Simulation summary

[r2SCAN] AuInBi [R-3m]: computed E_gap = 0.00 eV
[r2SCAN] Cs₂NaMnH₆ [P3̄m1, #164], neutral Csᵢ defect, supercell size: 60 atoms, reference: pure elements: formation energy E_f = 1.68 eV
[BLYP] La₂PdSb₂ [P6₃mc, #186] (remark: doubtful): average DOS within approximately ±0.4 eV of the Fermi level = 0.228 states/eV per atom
[r2SCAN] In₆NP₄As [R3, #146]: a-axis length = 7.066 Å, unit-cell parameter c = 20.05 Å
[PBEsol] CaLa₂ZrO₆ [R3, #146], Hf_La defect (site 2 of 2), 1-in-6 replacement: a-axis length = 5.876 Å, unit-cell parameter c = 14.44 Å, ⟨dNN⟩ (dopant site, 6-fold coordination) = 2.124 Å, relative change in volume per atom = -2.415 %
[r2SCAN] Ta₆MoW₄Co [Imm2, #44]: B0 = 249 GPa
[MS-PBEl] Mg₂NiO₃ [P3̄m1, #164], (112̄0) slab, thickness t = 8.9 Å: IP = 3.96 eV
[MACE-MPA-0 (machine-learned potential)] MgRh₂Bi₄ [R3̄m, #166], (101̄1) slab, thickness t = 3.9 Å: surface energy = 0.45 J m⁻²
[HSE06] Rh₂In₃ [P3̄m1, #164], (0001) slab, thickness t = 21.9 Å: average DOS within approximately ±0.2 eV of the Fermi level = 0.429 states/eV per atom
[PET-OMat-S (machine-learned potential)] YRhAuAg [Pmmm], Li substituting for Ag, 1 in 8: ΔE_sub = -0.20 eV
[r2SCAN] Sr₂ZnGa₃Al₄ [P4̄m2, #115]: a-axis length = 4.364 Å, unit-cell parameter c = 11.01 Å
[PBEsol] B2 TiRu, (110) slab, thickness t = 8.6 Å: average DOS within approximately ±0.2 eV of the Fermi level = 0.706 states/eV per atom
[MS-PBEl] Si₄C₃Ge [Pmn2₁, #31], As_C defect (site 1 of 3), 1-in-12 replacement (remark: doubtful: it includes the strain energy of another functional's geometry): ΔE_sub = 2.53 eV
[MACE-MPA-0 (machine-learned potential)] Ba₂OsRhO₆ [R3̄, #148]: formation energy from the elements = -1.79 eV per atom
[vdW-DF-C09] LaCuO₃ [Pbcm, #57], (100) slab, thickness t = 8.0 Å (remark: doubtful: it includes the strain energy of another functional's geometry): surface energy = 1.10 J m⁻²
[optB88-vdW+U] CaZnSO [Pmm2, #25] (remark: doubtful: it includes the strain energy of another functional's geometry): alloy formation enthalpy from the Pmmn parent compounds CaZnO₂ and CaZnS₂ = 210.3 meV atom⁻¹
[HSE06] TeSe [P212121], (010) surface, 6.6 Å film: computed Eg (direct) = 1.009 eV; vs observed: bulk Se0.5Te0.5 (alloy, P3121): optical gap = 0.75 eV (approximate, nominal composition, optical absorption)
[r2SCAN] In₅Ga₃As₃Sb₅ [Cm, #8]: computed E_gap (HOMO-LUMO) = 0.000 eV
[WC] strontium calcium orthosilicate (SrCaSiO₄) [P2₁/m, #11]: computed largest energy gap near the Fermi level = 4.564 eV, computed E_gap (HOMO-LUMO) = 4.564 eV
[HSEsol] 2H-stannic sulfide: computed largest energy gap near the Fermi level = 2.292 eV, computed E_gap (HOMO-LUMO) = 2.292 eV; vs observed: band gap = 2.28 eV (single crystal, 300 K, indirect, XPS and IPES)
[HISS] La₂Au₄Al₃Si [P4̄m2, #115], Zn_Au defect (site 1 of 3), 1-in-16 replacement: average DOS within approximately ±0.4 eV of the Fermi level = 0.360 states/eV per atom
[r2SCAN+rVV10] Mg₅NiO₆ [C2/m, #12], neutral V_Mg defect (site 1 of 3), 36-atom supercell: total spin moment per cell = 4 μ_B, highest spin moment of any atom = 1.396 μ_B
[r2SCAN] Sc₈Te [P6̄2m, #189], neutral Cᵢ defect, 27-atom supercell: max. displacement of host atoms = 0.129 Å
[HSE06] Zn₇Al [P6̄m2, #187], Cd_Zn defect (site 3 of 3), 1-in-21 replacement (remark: doubtful: it includes the strain energy of another functional's geometry): ΔE_sub = 0.25 eV
[r2SCAN] TlCNS [Pbcm, #57], (010) slab, thickness t = 10.0 Å: computed E_gap = 2.54 eV
[r2SCAN] CoPt₃Ni₂Si₆ [P4mm, #99]: average DOS within approximately ±0.4 eV of the Fermi level = 0.223 states/eV per atom
[DD-RSH-CAM] Ca₂AsH [Cmcm, #63], neutral V_H defect, 32-atom supercell: computed largest energy gap near the Fermi level = 0.964 eV, computed E_gap (HOMO-LUMO) = 0.964 eV, total spin moment per cell = 1 μ_B, highest spin moment of any atom = 0.033 μ_B
[SG4] Rh₅AgIn₄ [P4/mmm, #123], (101) slab, thickness t = 12.5 Å: WF = 3.87 eV
[r2SCAN] Ti₆AuAs₂ [P6̄2m, #189], (101̄0) slab, thickness t = 18.2 Å: average DOS within approximately ±0.2 eV of the Fermi level = 0.968 states/eV per atom
[r2SCAN] RhPdCuAl [F4̄3m, #216], neutral Pd_Cu defect, 32-atom supercell: average DOS within approximately ±0.4 eV of the Fermi level = 0.432 states/eV per atom
[MS2] Ta₂TiNb₃Pt₂ [C2, #5]: computed E_gap = 0.00 eV
[LDA] Ti₂Sn [I4/mmm, #139], (001) slab, thickness t = 9.0 Å: computed E_gap = 0.00 eV